First-principles data

[r²SCAN] Cd2 Fe1 O6 Sb1 (space group R3, #146): magnetic moment = 0.00 μB/atom
[r2SCAN+rVV10] Mg3TeO6 (magnesium orthotellurate) (space group R-3, #148): magnetic moment = 0.00 μB/atom
[r2SCAN+rVV10] O12 P4 Rb1 Sc1 (space group C2/c, #15): formation energy = -2.63 eV/atom
[r²SCAN] KB6 (space group Pm-3m): formation energy = -0.08 eV/atom
[r2SCAN+rVV10] NaInO2 (space group R-3m), (10-14) surface: surface energy = 0.95 J/m2
[r2SCANh, of the electrons alone, at long wavelengths] CaSnO3 (calcium stannate) (space group R-3, #148): birefringence = 0.079, refractive index = 1.854
[HSEsol] MgCdSe2 (space group P-4m2): magnetic moment = 0.00 μB/atom
[Boltzmann equation in r2SCAN+rVV10, with Se's mass set to 197] beta-gold monoselenide, temperature: 300, mass of: Se, mass: 197.0: mean width of the phonons, as a share of their frequency, at 300 K by the Boltzmann equation in r2SCAN, with one element's mass changed = 0.85 %, share of the lattice thermal conductivity that is tunnelling between modes at 300 K by the Boltzmann equation in r2SCAN, with one element's mass changed = 0.36 %, share of the heat-carrying phonons' scattering that is by four-phonon collisions at 300 K by the Boltzmann equation in r2SCAN, with one element's mass changed = 12.0 %, free path beyond which half of the heat is carried at 300 K by the Boltzmann equation in r2SCAN, with one element's mass changed = 46.2 nm
[r²SCAN] phoenicochroite (basic lead chromate): density-of-states mass of the electrons = 2.29 mₑ, density-of-states mass of the holes = 4.13 mₑ, electrons' least distance to the next band, among the states near their edge = 0.01 eV, electron mass in the lightest direction = 1.36 mₑ, electron mass in the heaviest direction = 3.90 mₑ, distance from the electrons' edge to the other spin's = 0.00 eV
[r²SCAN] Hf4 N6 U1 (space group Cmcm, #63): width of the hyperbolic range of photon energy = 0.00 eV, chroma C* = 21, lightness L* = 53, redness a* = 19, yellowness b* = 8.1, least plasma energy over polarisations = 1.68 eV
[r²SCAN] Mn1 O4 Sb1 (space group P21/c, #14) (remark: the magnetic order is undecided): largest atomic moment = 3.32 μB, magnetisation = 0.71 T, lead of parallel spins over the best other order = 0.0 meV per magnetic atom
[Boltzmann equation in r2SCAN+rVV10] As4 Cd1 Ga4 S1 (space group R3m, #160): share of the lattice thermal conductivity that is tunnelling between modes at 300 K by the Boltzmann equation in r2SCAN = 0.71 %, ratio of the best direction's lattice thermal conductivity to the worst's at 300 K by the Boltzmann equation in r2SCAN = 2.09, lattice thermal conductivity in its worst direction at 300 K by the Boltzmann equation in r2SCAN = 9.19 W/(m K), mean width of the phonons, as a share of their frequency, at 300 K by the Boltzmann equation in r2SCAN = 0.72 %, mean lattice thermal conductivity at 300 K by the Boltzmann equation in r2SCAN = 15.84 W/(m K), mean lattice thermal conductivity in r2SCAN with dispersion forces at 300 K in grains of 20 nm = 3.79 W/(m K)
[r²SCAN] Ge7 Ir5 (space group I4mm, #107): ratio of the second-greatest to the greatest of the three principal plasma energies = 1, share of sunlight that a flat surface absorbs = 50 %, transmittance of daylight through a film 200 nm thick = 0.00 %, plasmonic quality −ε1/ε2 at 555 nm = 0.00, reflectance at 555 nm = 48 %, contrast of the reflectance between polarisations at 555 nm = 7 points
[r2SCAN+U+rVV10] O5 Sc2 Ti1 (space group Cmcm, #63), temperature: 300: lattice thermal conductivity in its best direction at 300 K by the Boltzmann equation in r2SCAN+U = 12.08 W/(m K), mean lattice thermal conductivity with one isotope of each element at 300 K by the Boltzmann equation in r2SCAN+U = 10.80 W/(m K), share of the heat-carrying phonons' scattering that is by four-phonon collisions at 300 K by the Boltzmann equation in r2SCAN+U = 7.1 %, free path beyond which half of the heat is carried at 300 K by the Boltzmann equation in r2SCAN+U = 55.9 nm, lattice thermal conductivity along a at 300 K by the Boltzmann equation in r2SCAN+U = 11.05 W/(m K), lattice thermal conductivity along b at 300 K by the Boltzmann equation in r2SCAN+U = 9.21 W/(m K)
[anisotropic Eliashberg theory in r2SCAN] Bi1 Te1 Th1 (space group P4/nmm, #129): superconducting temperature by anisotropic Eliashberg theory in r2SCAN = 0.0 K
[r2SCAN+rVV10, with independent particles] Al1 Er5 (space group P-62m, #189): film's extinction coefficient k at 365 nm = 2.95, film's refractive index n at 365 nm = 1.82
[r2SCAN+rVV10] Mo2 S3 Te1(11-20) surface (space group P3m1, #156): surface energy = 1.72 J/m2
[r²SCAN] Ti2Ni3Si (space group P63/mmc): volume = 12.4 Å³/atom
[r2SCAN, from the Fermi surface] In1 Rh2 Te1 (space group P21/c, #14): mean plasma frequency = 2.54 eV
[r2SCAN+rVV10, harmonic] Tb2O2Se (terbium oxyselenide) (space group P-3m1, #164): lowest phonon among the waves that double the cell (negative if imaginary) by r2SCAN = 63 cm⁻¹, highest phonon at Γ without the LO shift by r2SCAN = 468 cm⁻¹, lowest optical phonon at Γ (negative if imaginary) by r2SCAN = 108 cm⁻¹, mean phonon frequency by r2SCAN = 253 cm⁻¹, zero-point energy by r2SCAN = 47.0 meV per atom, ratio of the lowest phonon gap's upper edge to its lower (1 if there is no gap) by r2SCAN = 1.29
[HSE] Cu2Ga2SeS3 (space group C2), temperature: 300: lattice thermal conductivity along c at 300 K by the Boltzmann equation in HSE06 = 8.32 W/(m K)
[r²SCAN] Cu2 Se2 Si1 Te1 (space group Imm2, #44): shear modulus = 31 GPa, Young's modulus = 80 GPa
[HSE] S4 Si1 Tl4 (space group P21/c, #14): computed band gap = 2.65 eV [experiment: S4 Si1 Tl4 (phase not stated): band gap = 2.2 eV]
[a fit to the RPA's screening (on r2SCAN's bands)] Ge1 O4 Si1 (space group P3121, #152): inverse range of the screening = 1.37 Å⁻¹